DFT results

When SiHCl3 adsorbed on H/Si(110) (1 H on each first-layer Si) (1.25 nm² supercell) is calculated with rev-vdW-DF2//r2SCAN+rVV10 (remark: not checked against measurements), the adsorption energy for molecular (undissociated) adsorption, negative if favourable is -0.29 eV. We ran rev-vdW-DF2//r2SCAN+rVV10 on pentakis(dimethylamido)tantalum adsorbed on amorphous Al2O3 with 7.2 OH/nm² (1.11 nm² supercell) (remark: not checked against measurements; crowded by its periodic images; includes a rearrangement of the surface; one patch of a glass that a learned potential made; the slab has a lower form) and found that its adsorption energy for molecular (undissociated) adsorption, negative if favourable is -1.31 eV. When tricarbonyl(trimethylenemethane)ruthenium adsorbed on a full inhibitor layer of (dimethylamino)trimethylsilane (bound by SiMe3(NMe2) + H* → SiC3H9* + C2H7N; 3.9 per nm²) on amorphous Ta2O5 with 4.7 OH/nm² (1.27 nm² supercell) is calculated with r2SCAN+rVV10 (remark: not checked against measurements; one patch of a glass that a learned potential made; the slab has a lower form), the adsorption energy for molecular (undissociated) adsorption, negative if favourable is -0.54 eV. We ran HSE06-D3(BJ)//r2SCAN+rVV10 on bis(ethylcyclopentadienyl)ruthenium adsorbed on a full inhibitor layer of trimethoxy(propyl)silane (bound by Si(nPr)(OMe)3 + H* → SiC5H13O2* + CH4O; 2.5 per nm²), less one molecule per cell, on amorphous HfO2 with 6.7 OH/nm² (1.19 nm² supercell) (remark: not checked against measurements; one patch of a glass that a learned potential made) and found that its adsorption energy for molecular (undissociated) adsorption, negative if favourable is -1.13 eV. We ran optB88-vdW//r2SCAN+rVV10 on MoOCl4 adsorbed on amorphous Si2N2O substrate exposing 1.7 NH2, 3.4 OH and 3.4 NH sites per square nanometer (1.18 nm² supercell) (remark: not checked against measurements; one patch of a glass that a learned potential made; the slab has a lower form) and found that its adsorption energy for molecular (undissociated) adsorption, negative if favourable is -1.21 eV. We ran rev-vdW-DF2//r2SCAN+rVV10 on tricarbonyl(trimethylenemethane)ruthenium adsorbed on a full inhibitor layer of trimethoxy(propyl)silane (bound by Si(nPr)(OMe)3 → SiC5H13O2* + CH3O*; 1.7 per nm²) on TiN(100) (clean surface) (1.78 nm² supercell) (remark: not checked against measurements; its electronic state is in doubt) and found that its adsorption energy for molecular (undissociated) adsorption, negative if favourable is -0.43 eV. We ran optB88-vdW//r2SCAN+rVV10 on MoO2Cl2 adsorbed on a full inhibitor layer of bis(dimethylamino)dimethylsilane (bound by SiMe2(NMe2)2 → SiC6H17N2* + ½ H2; 1.9 per nm²), less one molecule per cell, on bare (0001) face of ruthenium (1.57 nm² supercell) (remark: not checked against measurements) and found that its adsorption energy for molecular (undissociated) adsorption, negative if favourable is -3.11 eV. We ran r2SCAN+rVV10 on HfCl4 adsorbed on a full inhibitor layer of bis(dimethylamino)dimethylsilane (bound by SiMe2(NMe2)2 + 2 H* → SiC4H13N* + C2H7N; 2.0 per nm²), less one molecule per cell, on a-WO3 with 4.1 OH/nm² (W native oxide model) (1.46 nm² supercell) (remark: not checked against measurements; one patch of a glass that a learned potential made) and found that its adsorption energy for molecular (undissociated) adsorption, negative if favourable is -2.06 eV. When 1-hexyne adsorbed on methylated a-SiO2 (SiOCH model) with 2.8 Si-CH3 and 1.4 OH per nm² (1.45 nm² supercell) is calculated with ωB97M-V//r2SCAN+rVV10 (remark: not checked against measurements; one patch of a glass that a learned potential made; the slab may have a lower form), the adsorption energy for molecular (undissociated) adsorption, negative if favourable is -0.82 eV. We ran optB88-vdW//r2SCAN+rVV10 on Mo(CO)6 adsorbed on a full inhibitor layer of butyltrihydroxysilane (bound by Si(nBu)(OH)3 → SiC4H11O3* + ½ H2; 5.4 per nm²) on bare (110) face of tungsten (1.48 nm² supercell) (remark: not checked against measurements) and found that its adsorption energy for molecular (undissociated) adsorption, negative if favourable is -0.57 eV. We ran rev-vdW-DF2//r2SCAN+rVV10 on tetrakis(tert-butoxo)hafnium adsorbed on a full inhibitor layer of 3-hexyne (bound by hexyne → C6H9* + ½ H2; 2.7 per nm²), less one molecule per cell, on bare (111) face of copper (1.48 nm² supercell) (remark: not checked against measurements) and found that its adsorption energy for molecular (undissociated) adsorption, negative if favourable is -0.87 eV. When MoCl5 adsorbed on a full inhibitor layer of bis(dimethylamino)dimethylsilane (bound by SiMe2(NMe2)2 → SiC6H17N2* + ½ H2; 1.2 per nm²) on bare (111) face of platinum (1.67 nm² supercell) is calculated with r2SCAN+rVV10 (remark: not checked against measurements), the adsorption energy for molecular (undissociated) adsorption, negative if favourable is -3.72 eV. We ran HSE06-D3(BJ)//r2SCAN+rVV10 on bis(cyclopentadienyl)dimethylhafnium adsorbed on a full inhibitor layer of butanal (bound by butanal → C4H8O*; 0.9 per nm²) on amorphous Si3N4 with 4.3×10¹⁴ cm⁻² NH2 and 4.3×10¹⁴ cm⁻² NH (1.16 nm² supercell) (remark: not checked against measurements; one patch of a glass that a learned potential made; the slab has a lower form) and found that its adsorption energy for molecular (undissociated) adsorption, negative if favourable is -0.99 eV. We ran rev-vdW-DF2//r2SCAN+rVV10 on MoO2Cl2 adsorbed on hydroxylated w-ZnO(0001) with 5.6 bridging OH nm⁻² (1.08 nm² supercell) (remark: not checked against measurements; includes a rearrangement of the surface; the polar slab has an unscreened field) and found that its adsorption energy for molecular (undissociated) adsorption, negative if favourable is -3.16 eV. When H2 adsorbed on hydroxylated monoclinic ZrO2(-111), with 4.5 bridging OH per nm², carrying the product of O-H* + MoO2Cl2 → O-MoO2Cl* + HCl (1.33 nm² supercell) is calculated with rev-vdW-DF2//r2SCAN+rVV10 (remark: not checked against measurements; the precursor's own reaction is doubtful), the adsorption energy for molecular (undissociated) adsorption, negative if favourable is -0.15 eV. When HfCl4 adsorbed on a full inhibitor layer of butylphosphonic acid (bound by BuPO3H2 → PC4H10O3* + ½ H2; 5.9 per nm²), less one molecule per cell, on bare (110) face of molybdenum (1.54 nm² supercell) is calculated with optB88-vdW//r2SCAN+rVV10 (remark: not checked against measurements; the reference layer relaxed to a lower form), the adsorption energy for molecular (undissociated) adsorption, negative if favourable is -0.53 eV. We ran r2SCAN+rVV10 on tetrakis(dimethylamido)molybdenum adsorbed on amorphous MoO3 with 4.1 OH per nm² (a model of molybdenum's native oxide) (1.46 nm² cell) (remark: not checked against measurements; one patch of a glass that a learned potential made) and found that its adsorption energy for molecular (undissociated) adsorption, negative if favourable is -3.56 eV. We ran r2SCAN+rVV10 on (dimethylamino)trimethylsilane adsorbed on Cu2O(100) with 5.6×10¹⁴ cm⁻² bridging OH (copper native oxide model) (1.43 nm² supercell) (remark: not checked against measurements) and found that its adsorption energy for molecular (undissociated) adsorption, negative if favourable is -0.97 eV. We ran r2SCAN+rVV10 on H2O adsorbed on a full inhibitor layer of aniline (bound by aniline + OH* → C6H6N* + H2O; 2.7 per nm²) on amorphous TiO2 with 4.1 OH/nm² (1.46 nm² supercell) (remark: this method missed its lab check on layers' densities and losses; one patch of a glass that a learned potential made) and found that its adsorption energy for molecular (undissociated) adsorption, negative if favourable is -0.74 eV.